First-principles data

We ran transition-state theory on r2SCAN+rVV10 on bis(ethylcyclopentadienyl)ruthenium adsorbed on a full inhibitor layer of butyl(dimethylamino)dimethylsilane (bound by SiMe2(nBu)(NMe2) + H* → SiC6H15* + C2H7N; 2.1 per nm²) on amorphous SiO₂ surface bearing 4.1 OH groups per nm² (lateral cell area: 1.45 nm²) (remark: not checked against measurements; one patch of a glass that a learned potential made; the slab has a lower form; with estimated vibrations) and found that its Arrhenius activation energy of molecular desorption at 250 °C is 0.62 eV, its log10 of the desorption prefactor of the molecularly adsorbed species in s⁻¹ at 250 °C is 18.2, its 150 °C rate constant for desorption as the intact molecule, as log10(k/s⁻¹) is 10.9 and its 250 °C rate constant for desorption as the intact molecule, as log10(k/s⁻¹) is 12.3.